First-principles data

With the study of a defect (r²SCAN+rVV10, against HSE06's band edges), we obtain for H in an interstitial position in GeF2 (germanium difluoride) (No. 19) a defect formation energy for a midgap Fermi level, minimized over the allowed atomic chemical potentials of 1.79 eV. Calculations on Co in an interstitial position in Sr3PdAs2 (No. 62) with r²SCAN+rVV10, against HSE06's band edges yield a donor level below the CBM of 0.06 eV and a depth of the deepest CTL from the closest band edge of 0.06 eV.